{"compound": "aluminum oxide", "space_group": "R-3c", "method": "a learned potential, quasi-harmonic to first order, on a structure that the potential relaxed and DFT didn't", "mean linear thermal expansion at 300 K by a learned potential [10⁻⁶/K]": 5.3, "mean linear thermal expansion from 300 to 1000 K by a learned potential [10⁻⁶/K]": 7.3, "mean Grüneisen parameter at 300 K by a learned potential": 1.32, "thermal pressure coefficient at 300 K by a learned potential [MPa/K]": 4.04, "thermal expansion along a at 300 K by a learned potential [10⁻⁶/K]": 5.0, "thermal expansion along b at 300 K by a learned potential [10⁻⁶/K]": 5.0, "experiment": "linear thermal expansion coefficient = 8 10⁻⁶/K (corundum (α), 293 to 1273 K), Grüneisen parameter = 1.32 (α, rhombohedral, high-temperature value, thermal expansion), linear thermal expansion coefficient = 8.3 10⁻⁶/K (corundum, in the basal plane)"}